DFT results

At the r2SCAN+rVV10 level, Li₂MgTl [Fm-3m, no. 225] shows a bulk elastic modulus of 32 GPa.
At the r2SCAN+rVV10 level, InSb₂Te₄ [R-3m, no. 166] shows a bulk elastic modulus of 35 GPa.
According to r2SCAN, TaVW [I4mm, no. 107] has a bulk elastic modulus of 232 GPa.
At the r2SCAN level, Hf₂ZnN [Cmcm, no. 63] shows a bulk elastic modulus of 164 GPa.
At the PBEsol level, K₂Ni₁₂As₇ [P-6, no. 174] shows a bulk elastic modulus of 131 GPa.
At the r2SCAN level, Nd₅SiTe₅ [C2/m, no. 12] shows a bulk elastic modulus of 49 GPa.
At the r2SCAN+rVV10 level, DyScSb [P4/nmm, no. 129] shows a bulk elastic modulus of 77 GPa.
According to r2SCAN, Ti8ON4 [P-4m2] has a bulk elastic modulus of 213 GPa.
According to r2SCAN+D4, BiAs [R3m, no. 160] has a bulk elastic modulus of 44 GPa.
According to r2SCAN+rVV10, Pb₆O(BO₃)₃Br [Pbcm, no. 57] has a bulk elastic modulus of 38 GPa.
At the r2SCAN level, CaCu6Ga6 [Immm] shows a bulk elastic modulus of 110 GPa.
At the r2SCAN level, CaPdHg₅ [P4/mmm, no. 123] shows a bulk elastic modulus of 49 GPa.
At the PBEsol level, Zr₅CuBi₃ [P6₃/mcm, no. 193] shows a bulk elastic modulus of 116 GPa.
At the r2SCAN level, Mg₂IrCu₃ [R-3m, no. 166] shows a bulk elastic modulus of 131 GPa.
At the r2SCAN level, rhombohedral LaOF [R-3m, no. 166] shows a bulk elastic modulus of 119 GPa.
At the r2SCAN level, BaMg3In9 [C2/m] shows a bulk elastic modulus of 40 GPa.